First-principles data

Formula  System  Theory  Remark  Result
Ta(CH3)2(NH3)Cl2* → Ta(CH3)(NH3)Cl2* + CH3* on TaN(10-11) (ε phase, N-term.)  -  harmonic transition-state theory on rev-vdW-DF2  this method missed its lab check on barriers  log10 of the backward rate constant in s⁻¹ (300 °C, per site at unit coverages) 0.2
elementary step SiH2Cl2* → SiHCl2* + H* on the Si termination of CoSi2(111) at 5.4 nm⁻² Co precoverage  1.12 nm² surface supercell  harmonic transition-state theory on rev-vdW-DF2  this method missed its lab check on clean surfaces' barriers  log10 of the backward rate constant in s⁻¹ (300 °C, per site at unit coverages) 12.1; log10 of the reaction probability per collision from the gas (300 °C) 0.0
HCOOH* → CHOH* + O* on Mo(321) precovered with 10.8 F/nm²  1.11 nm² surface supercell  harmonic transition-state theory on RPBE//rev-vdW-DF2  -  log10 of the backward rate constant in s⁻¹ (300 °C, per site at unit coverages) 6.1
reaction Al(CH3)3* → Al(CH3)2* + CH3* on Al-terminated RuAl(100) precovered with 1.9 dmbd per nm²  1.61 nm² cell, dmbd: 2,3-dimethylbutadiene  harmonic transition-state theory on RPBE//rev-vdW-DF2  the program warned about an electronic state  log10 of the backward rate constant in s⁻¹ (300 °C, per site at unit coverages) 3.4
the reaction cyclo[CH2CH2CH2CH2CH2CH2CH2CH2]* → cyclo[CH2CH2CH2CH2CH2CH2CH2CH]* + H* on Rh(100)  -  harmonic transition-state theory on RPBE//rev-vdW-DF2  -  log10 of the backward rate constant in s⁻¹ (300 °C, per site at unit coverages) 8.6; log10 of the reaction probability per collision from the gas (300 °C) -12.7
WSi2(112) surface reaction WOCl4* → WCl4* + O* (tetragonal structure, Si-terminated slab, 14.5 at./nm² of preadsorbed Si)  1.24 nm² surface supercell  harmonic transition-state theory on r2SCAN+rVV10//rev-vdW-DF2  the same calculation in rev-vdW-DF2 missed its lab check on clean surfaces' barriers; the surface itself rearranges; an adsorbed state may be short-lived; the layer rearranges into a lower form than its reference; the barrier may be too high, as the path starts above the reactants' lowest state; the saddle has no imaginary mode on a rigid slab; the search may have missed a lower arrangement of the layer; further bonds break past the saddle  log10 of the backward rate constant in s⁻¹ (300 °C, per site at unit coverages) -4.2
elementary step AlH(CH3)2Cl* + NiCl* → AlH(CH3)Cl* + Ni(CH3)Cl* on Al-terminated NiAl(100)  -  harmonic transition-state theory on rev-vdW-DF2  this method missed its lab check on barriers  log10 of the backward rate constant in s⁻¹ (300 °C, per site at unit coverages) 4.7
reaction Ir(EtCp)(chd)* + H* → Ir(chd)* + EtCpH* on Ir(211)  EtCpH: 1-ethylcyclopentadiene, chd: 1,3-cyclohexadiene  harmonic transition-state theory on optB88-vdW//rev-vdW-DF2  the same calculation in rev-vdW-DF2 missed its lab check on barriers; close to its periodic image, so may depend on the cell's size; a lower path, on which other bonds change too, may exist; a much lower path may exist; only an estimate, as no saddle converged  log10 of the backward rate constant in s⁻¹ (300 °C, per site at unit coverages) -14.3
SiFCH3* dissociating to CH3* + SiF* on Si/Ti-terminated C54 TiSi2(131) in the a < b < c axis convention  -  harmonic transition-state theory on r2SCAN+rVV10//rev-vdW-DF2  the same calculation in rev-vdW-DF2 missed its lab check on barriers; a reactant or product has no intact minimum  log10 of the backward rate constant in s⁻¹ (300 °C, per site at unit coverages) 8.2
reaction SiH3CH3* → CH3* + SiH3* on Ni-terminated δ-Ni2Si(100) (axes b < a < c) precovered with 2.9 PF3 per nm²  1.05 nm² surface supercell  harmonic transition-state theory on r2SCAN+rVV10//rev-vdW-DF2  the same calculation in rev-vdW-DF2 missed its lab check on clean surfaces' barriers; the layer rearranges into a higher form than its reference, and a lower one may exist; the barrier may be too high, as the path starts above the reactants' lowest state  log10 of the backward rate constant in s⁻¹ (300 °C, per site at unit coverages) -0.3
reaction AlCpI2* → AlI2* + (Cp)* on Al-terminated Ni2Al3(10-11)  -  harmonic transition-state theory on rev-vdW-DF2  this method missed its lab check on barriers  log10 of the backward rate constant in s⁻¹ (300 °C, per site at unit coverages) 5.6; log10 of the reaction probability per collision from the gas (300 °C) 0.0
the reaction Ni(tmeda)Cl2* + Al(CH3)3* → Ni(tmeda)Cl* + Al(CH3)3Cl* on Ni(111)  tmeda: tetramethylethylenediamine  harmonic transition-state theory on RPBE//rev-vdW-DF2  a bond is so stretched that an adsorbate may be little more than its pieces; the path may rise further; only an estimate, as no saddle converged  log10 of the backward rate constant in s⁻¹ (300 °C, per site at unit coverages) 6.5
reaction AlH(CH3)2* → Al(CH3)2* + H* on Al-terminated γ-TiAl(110) precovered with 8.8 Cl per nm²  1.37 nm² surface supercell  harmonic transition-state theory on RPBE//rev-vdW-DF2  the surface itself rearranges; the layer rearranges into a lower form than its reference; an adsorbed state may be short-lived; the layer has a lower arrangement that the search missed; counts from the reactant's rearranged layer; the top may be too high, as its layer is in a higher form than the reactant's; the search may have missed a lower arrangement of the layer; may include a further rebuilding of the surface; the layer is metastable  log10 of the backward rate constant in s⁻¹ (300 °C, per site at unit coverages) 7.2
elementary step SiH3CH3* → CH3* + SiH3* over the Si termination of hexagonal MoSi2(10-11)  -  harmonic transition-state theory on RPBE//rev-vdW-DF2  -  log10 of the backward rate constant in s⁻¹ (300 °C, per site at unit coverages) -7.7; log10 of the reaction probability per collision from the gas (300 °C) -21.7
the reaction Ru(PhEt)(chd)* + O* → Ru(PhEt)* + cyclo[CH(O)CH2CH2CHCHCH]* on Ru(10-11)  PhEt: ethylbenzene, chd: 1,3-cyclohexadiene  harmonic transition-state theory on RPBE//rev-vdW-DF2  a lower path, on which other bonds change too, may exist; the path's real top is probably higher; only an estimate, as no saddle converged  log10 of the backward rate constant in s⁻¹ (300 °C, per site at unit coverages) -41.7
H abstraction from adsorbed SiH3N(C(CH3)(NCH(CH3)2))(CH(CH3)2) to give adsorbed SiH2N(C(CH3)(NCH(CH3)2))(CH(CH3)2) and adsorbed H on the Ni/Si-terminated NiSi(010) surface (axes b < a < c)  -  harmonic transition-state theory on rev-vdW-DF2  this method missed its lab check on barriers  log10 of the backward rate constant in s⁻¹ (300 °C, per site at unit coverages) 6.0; log10 of the reaction probability per collision from the gas (300 °C) 0.0